20 µm of 3C-GaInN2, doped to 2e15 cm⁻³ / Golden-rule ionisation rates on PBE orbitals with energies corrected to HSE06 / holes' ionisation threshold 2.53 eV
30 µm of 4H-GaN, doped to 2e15 cm⁻³ / Golden-rule ionisation rates on PBE orbitals with energies corrected to HSE06 / holes' ionisation threshold 4.31 eV